Calculated properties

formula & space group & theory & result \\
\hline
Sc2Mn2CSi2 & I4/mmm & PET-OMat-S (machine-learned potential) & elastic constant C44 62.90 GPa; Poisson's ratio (Hill average) 0.252; longitudinal speed of sound in a polycrystal 7.566 km/s; transverse speed of sound in a polycrystal 4.355 km/s; elastic Debye temperature 597.8 K \\
WTi & Cmme & DFT-r2SCAN & density of states within about 0.2 eV of the Fermi level 1.262 states/eV per atom; mean Fermi velocity 3.094 10⁵ m/s \\